TASK predicts that an S-substituted N dangling bond with two Si back-bonds near the Si3N4/polar GaN interfaces (2.7 Å into the amorphous Si3N4 from interface 1, the Ga face, (0001), of GaN against Si3N4) (remark: one site in one model; the glass itself may hold the carrier; the same calculation in HSE06 missed its lab check) has a +2/0 CTL relative to the GaN VBM of 0.52 eV.
r2SCAN gives the V_O + 2H defect close to the interface of SiO2 on the polar faces of GaN (1.4 Å into the amorphous SiO2 from interface 2, the N face, (000-1), of GaN against SiO2) (remark: one site in one model; includes a wider rearrangement of the stack; the same calculation in HSE06 missed its lab check) a +2/0 CTL relative to the GaN VBM of 1.77 eV.
HISS gives an N vacancy with added H near the interface of Al2O3 on GaN(0001) (6.2 Å into the GaN from interface 2, the N face, (000-1), of GaN against Al2O3) (remark: one site in one model; a metastable level in HSE06; the same calculation in HSE06 missed its lab check) a +1/0 CTL relative to the GaN VBM of 2.41 eV.
HISS predicts that near-interface N vacancy in Al2SiO5/GaN(0001) (1.5 Å into the GaN from interface 1, the Ga face, (0001), of GaN against Al2SiO5) (remark: one site in one model; one charge is only metastable; the same calculation in HSE06 missed its lab check) has a -1/-2 CTL relative to the GaN VBM of 5.05 eV and a -2/-3 CTL relative to the GaN VBM of 4.82 eV.